First-principles data

substrate-free ZrO2 film 6 cation layers thick, cut parallel to the (100) plane of the antipolar Pbca crystal, orientation referred to a 10.1 Å × 5.3 Å × 5.1 Å cell, in-plane strain εxx = εyy = +3%, uncovered faces / one-shot HSE06 on r²SCAN+rVV10 orbitals and geometries (remark: not checked against measurements) / energy of the bulk counterpart under the same strain above the strain-free bulk P21/c phase: 140.6 meV per cation